cubic CaYAuAg [No. 216]
functional: BLYP
N(E) within ~0.4 eV of EF: 0.680 states/eV per atom

monoclinic Ti7FeIn4N4 [No. 12], two dopants in close proximity
functional: HSE06
N(E) within ~0.4 eV of EF: 0.320 states/eV per atom
spin polarisation in the vicinity of the Fermi level: -0.43 %
total magnetization of the cell: 6.395 Bohr magnetons
maximum spin magnetic moment on a single atom: 3.235 Bohr magnetons

hexagonal TiNi7 [No. 187]
functional: r2SCAN
N(E) within ~0.4 eV of EF: 1.107 states/eV per atom
spin polarisation in the vicinity of the Fermi level: -54.86 %
maximum spin magnetic moment on a single atom: 0.676 Bohr magnetons

rhombohedral Hf4ZrC4N [No. 160], neutral N interstitial, calculated in a cell of 40 atoms
functional: r2SCAN
N(E) within ~0.4 eV of EF: 0.136 states/eV per atom

monoclinic HfZr7Pt2Cu2 [No. 8]
functional: GAM
N(E) within ~0.4 eV of EF: 0.769 states/eV per atom

monoclinic Ba6NO3F2 [No. 12], neutral Ba vacancy defect (site 2 of 2), calculated in a cell of 36 atoms
functional: HSE06
N(E) within ~0.4 eV of EF: 0.132 states/eV per atom

monoclinic PdSn4 [No. 12], Sb substituting for Sn (site 3 of 3), on 1 of 24 sublattice sites
functional: r2SCAN
N(E) within ~0.4 eV of EF: 0.440 states/eV per atom

La4Co2Si3Ge [Cm]
functional: r2SCAN
N(E) within ~0.4 eV of EF: 0.755 states/eV per atom
enthalpy of mixing ΔH_mix from the C2/m end members La2CoGe2 and La2CoSi2: 8.053 meV/atom

triclinic Hf3Zr2C3N2 [No. 1], neutral Hf vacancy defect (site 3 of 3), calculated in a cell of 30 atoms
functional: HSE06
N(E) within ~0.4 eV of EF: 0.105 states/eV per atom

indium antimonide-IV [No. 63], Zr substituting for In (site 2 of 2), on 1 of 12 sublattice sites
functional: BEEF-vdW
N(E) within ~0.4 eV of EF: 0.419 states/eV per atom

Ba2ScPd4Sb3 [C222], La substituting for Ba, 1 in 6
functional: OFR2
N(E) within ~0.4 eV of EF: 0.565 states/eV per atom

hexagonal Ta5BGe3 [No. 193], neutral Ge vacancy defect, calculated in a cell of 36 atoms
functional: r2SCAN
N(E) within ~0.4 eV of EF: 0.392 states/eV per atom

hexagonal AgIn [No. 191], Pb substituting for Ag, on 1 of 18 sublattice sites
functional: SG4
N(E) within ~0.4 eV of EF: 0.347 states/eV per atom

CdI2-type hafnium ditelluride, Sn substituting for Hf, on 1 of 9 sublattice sites
functional: HSE06+D3(BJ)
N(E) within ~0.4 eV of EF: 0.192 states/eV per atom

monoclinic strontium triarsenide [No. 12], Ge substituting for As (6-fold site), with 2.08% germanium
functional: r2SCAN
N(E) within ~0.4 eV of EF: 0.093 states/eV per atom

ScPtNiSn [F-43m], Zr substituting for Sc, 1 in 8
functional: HSE06
N(E) within ~0.4 eV of EF: 0.387 states/eV per atom